First-principles data

Compound  Case  Theory  Remark  E_seg,min (from a bulk Ru substitutional site, negative if bound) [eV]
hcp Ru Σ7 (213̄0)[0001] symmetrical tilt grain boundary with Zn impurity  one impurity atom per 0.61 nm²  DFT (PBEsol)  the same calculation in r2SCAN missed its lab check  -0.92